Calculated properties

formula	space group	theory	bulk modulus [GPa]
tantalum molybdenum nitride Ta3MoN4	P-6m2, hexagonal	PET-OMAD-S (machine-learned potential)	326